Task: estimate the r²SCAN result for Y6Sc2Al in P42/mnm, #136.
Answer: mean Bader basin volume V_Bader of Y 25.4 Å³, mean Bader basin volume V_Bader of Sc 35.5 Å³ and mean Bader basin volume V_Bader of Al 42.1 Å³

Task: estimate the r²SCAN result for Pd3AuSn in C2/c.
Answer: unscreened intraband plasma energy 6.03 eV, minimum unscreened plasma energy over polarizations 5.31 eV, quasi-static Q_LSPR (−ε1/ε2) at 633 nm 0.44, solar absorptance αs (opaque) 35 %, light transmittance τv of a 10 nm layer 33 % and hyperbolic spectral bandwidth Δ(ħω) 0.00 eV

Q: What does r2SCAN+rVV10 give for vacancy-ordered double perovskite rubidium hexachloropalladate?
A: The incompressibility is 20 GPa.

Task: estimate the r²SCAN result for Ba2CaPt4In3 in P-4m2.
Answer: absorption cross section per unit volume of a small sphere in water from 400 to 700 nm 26 μm²/μm³ and absorption cross section per unit volume of a small sphere in water from 700 to 1350 nm 7.0 μm²/μm³